Simulation summary

compound & symmetry & case & method & remark & total magnetic moment per cell [μ_B] & largest local magnetic moment (spin contribution) [μ_B] \\
\hline
cubic K3Bi & Fm-3m & Si-for-Bi substitution (Si_Bi), 1 in 8 & PBEsol & doubtful: the moment doesn't fit the electron count, so bands are partly filled on this k-mesh & 1.25 & 0.710 \\
LiLa2FeO6 & R-3 & Re-for-Fe substitution (Re_Fe), 1 in 4 & BLYP & not the ground state & 7 & 1.954 \\
ordered Sc0.5Ga0.5N & P3m1 & Si-for-Ga substitution (Si_Ga), 1 in 9 & LDA & doubtful & 0.000 & 0.000 \\
AgFe2GaTe4 & I-42m & Rh-for-Fe substitution (Rh_Fe), 1 in 8 & r2SCANh & - & 1 & 3.514 \\